Calculations on S substituting for O (site 2 of 2) in MgIn$_{2}$GeO$_{6}$ (space group R3, #146) (1 in 24) with HISS yield a calculated widest gap near the Fermi level of 3.991 eV and a calculated gap between filled and empty levels of 3.991 eV.